Calculated properties

## TaMo8 (space group I4/mmm)
HSE06 results
remark: doubtful: it includes the strain energy of another functional's geometry
formation energy: -0.06 eV/atom

## Sc3As2Se (space group Immm)
PET-OMat-S (machine-learned potential) results
formation energy: -1.50 eV/atom

## HfTiCrIr (space group I4/mmm)
optPBE-vdW results
formation energy: -0.50 eV/atom

## Ni4Pt4Cu (space group I4/mmm)
r2SCAN results
formation energy: -0.06 eV/atom

## Ag2Cu (space group Fmmm)
SevenNet-l3i5 (machine-learned potential) results
formation energy: 0.02 eV/atom

## Zr3RhCo2Ga3 (space group P-62m)
HSE06 results
remark: doubtful: it includes the strain energy of another functional's geometry
formation energy: -0.61 eV/atom

## GeSbTe3 (space group P21/m), sheet, 1 layer
LDA results
remark: doubtful: it includes the strain energy of another functional's geometry
formation energy: -0.01 eV/atom

## InGa5Sb3Bi2As (space group Pmm2)
PBEsol results
formation energy: -0.06 eV/atom

## La2Ni2Sn (space group P4/mbm)
r²SCAN+rVV10 results
formation energy: -0.52 eV/atom

## RaCa2Sb2 (space group P-3m1)
r2SCAN results
formation energy: -1.25 eV/atom

## Sr2GeO4 (space group P21/c)
r2SCAN results
formation energy: -2.78 eV/atom

## InSb5Se4Te5 (space group Cm), isolated sheet, 1 layer
rVV10 results
formation energy: -0.11 eV/atom